With r2SCAN+rVV10//rev-vdW-DF2, we obtain for SiH4* → SiH3* + H* on Rh(211) precovered with 5.6 Cl/nm² (1.07 nm² cell) (remark: the same calculation in rev-vdW-DF2 missed its lab check on clean surfaces' barriers; an adsorbed state may be short-lived; no saddle, as the path falls straight to the products; the slab's lower magnetic state isn't used; the top lies below the separated reactants or products) an energy of the proposed path's top above the separately adsorbed products of 2.71 eV. With rev-vdW-DF2, we obtain for the splitting of adsorbed O2 into 2 adsorbed oxygen atoms on the iridium (211) surface bearing 1.6 acetylacetonate groups per square nanometer (1.82 nm² cell, acac: acetylacetonate) (remark: this method missed its lab check on clean surfaces' barriers; the layer has a lower arrangement that the search missed; the search may have missed a lower arrangement of the layer; no saddle was found on the path) an energy of the proposed path's top above the separately adsorbed products of 2.65 eV and an energy of the proposed path's top relative to the gas-phase reactant of -2.48 eV.